{"compound": "InGaZnO4 (amorphous)", "system": "In atom (with a share of the trapped electrons; neighbours O at 2.13, 2.21, 2.32 and 2.35 Å; nearest metal Zn at 2.89 Å; 3.44 Å from the defect) at an O vacancy holding one H (charge -1; as H on metal; the missing O was bonded to 1 In, 1 Ga and 2 Zn; nearest metals Ga at 1.7 Å, Zn at 2.0 Å, Zn at 2.4 Å, In at 3.1 Å and Ga at 3.2 Å)", "method": "LAK ΔSCF on r2SCAN geometries", "remark": "not checked against measurements; a learned potential made the glass; it may ionize in a larger cell; metals trap two of the electrons, and in HSE06 such forms are almost never as stable as charge +1; without the cell's charged background, about 0.2 eV higher per unit of positive charge", "core-level In 3d binding-energy shift (relative to its element's mean in the defect-free film) [eV]": -0.72}